Computed values

Calculations on dissolved Pd in MoP (P-6m2) (rich limits set by the pure elements or spontaneous vacancies, ignoring other compounds) with RPBE on r²SCAN geometries (remark: the same calculation in r2SCAN missed its lab check) yield an equilibrium activation energy of diffusion by P vacancies, from its most stable site (Mo-rich) of 3.18 eV and an equilibrium activation energy of diffusion by P vacancies, from its most stable site (P-rich) of 6.94 eV.